Computed values

Compound, Space group, System, Functional, Result
L12 TaRh3, Pm-3m, "+2.4% uniaxial strain along [001], other dimensions held", PET-OMAD-S (machine-learned potential), "energy relative to the unstrained cell 10.12 meV/atom; uniaxial stress, positive in tension 9.412 GPa"
PbSe₂ (lead diselenide), No. 140, +1.5% uniaxial strain along [100], DFT (PBEsol), "energy relative to the unstrained cell 0.643 meV/atom; uniaxial stress, positive in tension 0.525 GPa"
zinc blende indium(III) antimonide, -, -2% uniaxial strain along [110], PET-OMAD-S+D3(BJ) (machine-learned potential), "energy relative to the unstrained cell 2.540 meV/atom; uniaxial stress, positive in tension -1.215 GPa"
InGaAl2P4, Amm2, -0.5% biaxial strain in the (001) plane, r2SCAN meta-GGA, "energy relative to the unstrained cell 0.466 meV/atom; mean in-plane stress, positive in tension -0.657 GPa"
Rb2PdH6, Fm-3m, -0.8% uniaxial strain along [110], PET-OMat-S+D3(BJ) (machine-learned potential), "energy relative to the unstrained cell 0.057 meV/atom; uniaxial stress, positive in tension -0.151 GPa"
RbKCaSnO₄, No. 10, +3% biaxial strain in the (001) plane, PET-OMat-S (machine-learned potential), "energy relative to the unstrained cell 15.24 meV/atom; mean in-plane stress, positive in tension 4.901 GPa"
YLuO3, Pnma, "+4.5% biaxial strain in the (001) plane, other dimensions held", r2SCAN meta-GGA, "energy relative to the unstrained cell 58.42 meV/atom; mean in-plane stress, positive in tension 13.87 GPa"
NaLuS2, R-3m, +3% biaxial strain in the (0001) plane, OFR2, "energy relative to the unstrained cell 15.09 meV/atom; mean in-plane stress, positive in tension 3.657 GPa"
Ca₃WO₆ (tricalcium tungstate), No. 14, +1.2% biaxial strain in the (100) plane, r2SCAN+D3(BJ)-ATM, "energy relative to the unstrained cell 2.829 meV/atom; mean in-plane stress, positive in tension 2.941 GPa"
Cd₅HgSe₄Te₂, No. 156, "+4.5% uniaxial strain along [11-20], other dimensions held", r2SCAN meta-GGA, "energy relative to the unstrained cell 12.19 meV/atom; uniaxial stress, positive in tension 2.709 GPa"
BaSi₂ (barium disilicide), No. 212, +1% biaxial strain in the (111) plane, MACE-MPA-0 (machine-learned potential), "energy relative to the unstrained cell 1.696 meV/atom; mean in-plane stress, positive in tension 1.052 GPa"
Cd₃Hg₂S₅, No. 160, -3% uniaxial strain along [0001], DFT (PBEsol), "energy relative to the unstrained cell 4.609 meV/atom; uniaxial stress, positive in tension -1.913 GPa"
CsAlSe₃, No. 9, "+1.6% biaxial strain in the (001) plane, other dimensions held", r2SCAN meta-GGA, "energy relative to the unstrained cell 1.383 meV/atom; mean in-plane stress, positive in tension 0.396 GPa"
MgPb₂I₆, No. 12, "+3% uniaxial strain along [010], other dimensions held", optB88-vdW, "energy relative to the unstrained cell 3.534 meV/atom; uniaxial stress, positive in tension 0.878 GPa"
SrMgAg₅, No. 119, +0.75% uniaxial strain along [001], PET-OMAD-S (machine-learned potential), "energy relative to the unstrained cell 0.374 meV/atom; uniaxial stress, positive in tension 0.784 GPa"
wurtzite GaN, P63mc, "+3% biaxial strain in the (10-10) plane, other dimensions held", Tersoff (force field), "energy relative to the unstrained cell 28.87 meV/atom; mean in-plane stress, positive in tension 12.74 GPa"
YAlF₆, No. 225, "+3% biaxial strain in the (001) plane, other dimensions held", PET-OMat-S (machine-learned potential), "energy relative to the unstrained cell 20.98 meV/atom; mean in-plane stress, positive in tension 6.391 GPa"
TaNO, No. 12, +2.4% biaxial strain in the (100) plane, PET-OMAD-S (machine-learned potential), "energy relative to the unstrained cell 16.13 meV/atom; mean in-plane stress, positive in tension 8.046 GPa"
stannite Cu₂HgSiTe₄, No. 121, "+3% biaxial strain in the (110) plane, other dimensions held", r2SCAN meta-GGA, "energy relative to the unstrained cell 18.24 meV/atom; mean in-plane stress, positive in tension 3.239 GPa"
Ba₂La₄SO₇, No. 160, +4.5% biaxial strain in the (0001) plane, r2SCAN meta-GGA, "energy relative to the unstrained cell 38.28 meV/atom; mean in-plane stress, positive in tension 5.980 GPa"
Sc₃AlN₄, No. 166, "+2% biaxial strain in the (0001) plane, other dimensions held", r2SCAN meta-GGA, "energy relative to the unstrained cell 13.98 meV/atom; mean in-plane stress, positive in tension 10.51 GPa"
MgCd₂HgSe₄, No. 121, -2.4% biaxial strain in the (001) plane, r2SCAN meta-GGA, "energy relative to the unstrained cell 4.537 meV/atom; mean in-plane stress, positive in tension -1.093 GPa"
In₄NSbPAs, No. 8, "+1.5% uniaxial strain along [010], other dimensions held", PET-OMat-S+D3(BJ) (machine-learned potential), "energy relative to the unstrained cell 1.422 meV/atom; uniaxial stress, positive in tension 1.214 GPa"
MgBi2HfO6, R3, +4.5% shear strain between [11-20] and [0001], SevenNet-0 (machine-learned potential), energy relative to the unstrained cell 3.321 meV/atom; shear stress 1.703 GPa
TaAsO₅, No. 129, -3.6% uniaxial strain along [110], optPBE-vdW, "energy relative to the unstrained cell 7.848 meV/atom; uniaxial stress, positive in tension -5.009 GPa"
Mg₆ZnO₇, No. 139, +1.6% biaxial strain in the (110) plane, rigid-ion Morse (force field), "energy relative to the unstrained cell 4.594 meV/atom; mean in-plane stress, positive in tension 4.663 GPa"
wurtzite zinc(II) selenide, -, "+1% uniaxial strain along [11-20], other dimensions held", Stillinger-Weber (force field), "energy relative to the unstrained cell 0.723 meV/atom; uniaxial stress, positive in tension 1.033 GPa"
YbHgSn, P63mc, +1% biaxial strain in the (0001) plane, r2SCAN+SOC, "energy relative to the unstrained cell 2.334 meV/atom; mean in-plane stress, positive in tension 1.279 GPa"
AgCuCdSiTe₄, No. 82, "+2% biaxial strain in the (110) plane, other dimensions held", r2SCAN+SOC, "energy relative to the unstrained cell 7.878 meV/atom; mean in-plane stress, positive in tension 2.023 GPa"
Sn₄GeSi₃, No. 160, +2.25% shear strain between [1-100] and [0001], GFN1-xTB (tight binding), energy relative to the unstrained cell 0.662 meV/atom; shear stress 0.332 GPa
3R-tungsten disulphide, No. 160, +1.5% shear strain between [1-100] and [11-20], r2SCAN+D3(BJ), energy relative to the unstrained cell 1.255 meV/atom; shear stress 1.486 GPa
In₂AlAsSb₂, No. 156, -1% biaxial strain in the (0001) plane, r2SCAN meta-GGA, "energy relative to the unstrained cell 2.090 meV/atom; mean in-plane stress, positive in tension -1.099 GPa"